Computed values

r2SCAN+rVV10//rev-vdW-DF2 gives the reaction Al(N(CH3)3)* → Al* + N(CH3)3* on Al/Ni-terminated NiAl(110) (remark: the same calculation in rev-vdW-DF2 missed its lab check) a forward activation barrier from the adsorbed reactant of 1.28 eV.

PBE0-D3(BJ)//ωB97X-D3(BJ) predicts that the gas-phase dissociation Al2Me6 → AlMe3 + AlMe3 (remark: not checked against measurements) has a ΔE_diss(0 K) of 0.95 eV.

HISS gives V_O–Cl complex near the a-HfO2/a-In2O3 interface (in the amorphous HfO2, 1.0 Å away from interface 1) (remark: one site in one model; includes a wider rearrangement of the stack; the same calculation in HSE06 missed its lab check) a Fermi level above the amorphous In2O3 VBM at which charge states +3 and +1 have equal formation energy of 1.41 eV.

r2SCAN gives an isolated [100] wire in vacuum, 0.45 nm in diameter, of aluminum (space group Fm-3m) (4 atoms in one repeat length) (remark: magnetic here, unlike the bulk, perhaps spuriously) an average change in bond distances from the unrelaxed bulk cut to the optimized geometry of -2.6 % and a largest center-to-center distance between atoms across the nanowire of 2.7 Å.